First-principles data

| Compound | Space group | Case | Theory | Result |
|---|---|---|---|---|
| L12 Fe3Al | Pm-3m | no spin | AM05 | density of states within about 0.4 eV of the Fermi level 2.232 states/eV per atom |
| Br₂Cu₃O₄Sr₂ | I4/mmm | -1% uniaxial strain along [001] | PBEsol | density of states within about 0.4 eV of the Fermi level 0.251 states/eV per atom; spin polarisation near the Fermi level 9.92 %; largest spin moment on one atom 0.460 μB; energy relative to the unstrained cell 0.312 meV/atom; uniaxial stress, positive in tension -0.403 GPa |